Simulation summary

According to r2SCAN+rVV10, GaSiSe3 in P-31m has a distance to the next valence band of 0.03 eV.
According to r2SCAN+rVV10, C5H11N in P21/c has a distance to the next valence band of 0.00 eV.
According to r²SCAN, BeAl2SiN4 in I-42m, no. 121 has a distance to the next valence band of 0.00 eV.
According to r²SCAN, Cs2Zr(AsO4)2 in P-3, no. 147 has a distance to the next valence band of 0.00 eV.